First-principles data

## Te1 Zn1 (010) [No. 59], 6.6 Å film
PET-OMAD-S (machine-learned potential) results
surface energy: 0.2 J/m2
lab value: Te1 Zn1 (F-43m): surface energy 0.56 J/m² ((110) face, fracture energy, fracture experiments)

## In2 Ti9 Zn1 [No. 123]
DFT-PBEsol results
density of states within about 0.4 eV of the Fermi level: 1.243 states/eV per atom

## Ag4 Ca1 La1 Mg2 [No. 166]
DFT-r2SCAN results
lattice constant a: 5.087 Å
lattice constant c: 24.33 Å

## FePt3Ga [C2/c]
HISS results
density of states within about 0.2 eV of the Fermi level: 0.254 states/eV per atom
spin polarisation near the Fermi level: -19.83 %
largest spin moment on one atom: 3.735 μB

## Ba1 Pb2 S3 [No. 164]
MACE-MPA-0 (machine-learned potential) results
bulk modulus: 44 GPa

## Ag5 In3 [No. 65], cadmium at the indium position (next to 8 Ag and 4 In), 1 in 12
BEEF-vdW results
density of states within about 0.4 eV of the Fermi level: 0.309 states/eV per atom

## Hf1 O6 Si1 Sn2 [No. 146], 2D sheet, 2 layers
DFT-HSE06 results
computed band gap: 3.2 eV

## ordered GaSe0.25S0.75 [No. 12], 2D sheet, 1 layer
PBEsol+D3(BJ) results
electron affinity: 3.8 eV

## CdI2-type ZrTe2, yttrium at the zirconium position, 1 in 9
rSCAN results
remark: doubtful: it includes the strain energy of another functional's geometry
substitution energy: -0.7 eV

## K3 N1 [No. 193], sulfur at the nitrogen position, 1 in 6
vdW-DF2 results
substitution energy: -4.4 eV

## Hg1 Mg1 Se1 Te1 [No. 25], neutral vacancy on the magnesium sublattice, 32-atom cell, from the pure elements
PET-MAD-S 1.6 (machine-learned potential) results
formation energy: 3.6 eV

## Cr3Fe3GeAs2 [P-62m], (10-10) surface, 10.2 Å film
DFT-PBEsol results
mean distance to the nearest neighbour: 2.346 Å
distance between the film's outermost nuclei: 8.981 Å
shortest distance between two atoms: 2.276 Å

## Co3 Fe2 Ni2 [No. 8]
DFT (LDA) results
computed band gap: 0.0 eV

## In2 Te5 [No. 1], manganese at the indium position (site 2 of 2), 1 in 8
SOGGA results
net spin moment of the cell: 3.996 μB
largest spin moment on one atom: 3.835 μB

## Fe7Co [I4/mmm], (100) surface, 9.9 Å film
DFT-r2SCAN results
remark: doubtful
spin polarisation near the Fermi level: -55.96 %

## Zr4CoPt [I422]
DFT (LDA) results
remark: doubtful: it includes the strain energy of another functional's geometry
formation energy: -0.5 eV/atom